Computed values

D023 zirconium trialuminide (100) surface, film 4.0 angstroms in thickness by PBE -> mean nearest-neighbour distance 2.723 Å, height difference between the highest and lowest nuclei in the film 3.052 Å, shortest interatomic distance 2.596 Å
trigonal Sc2GaN3 (P-3m1) by revTPSS (remark: doubtful: it includes the strain energy of another functional's geometry) -> formation energy from the elements -1.35 eV/atom
r-boron nitride (R3m), two-dimensional (2D) nanosheet, 2L by r2SCAN (remark: doubtful) -> E_vac − E_VBM 5.98 eV
PtGe2 (platinum digermanide), (100)-oriented film, about 12 Å thick, with lead in place of the outermost germanium by LDA -> vacuum work function 4.45 eV